gas-phase protolysis Rh(hfac)(CO)2 + CH3CH(CH3)OH → Rh(CH3CH(CH3)O)(CO)2 + Hhfac, Hhfac: hexafluoroacetylacetone (enol), hfac: hexafluoroacetylacetonate / ωB97X-D3(BJ) / first reactant's reacting Rh–O bond length 2.05 angstrom / Mayer's bond order for the reacting rhodium-oxygen bond in the first-listed reactant 0.74 / Rh Hirshfeld charge (first reactant) 0.25 e / length of the reacting H–O bond in the second reactant 0.96 angstrom / Mayer bond order of the second reactant's reacting hydrogen–oxygen bond 0.98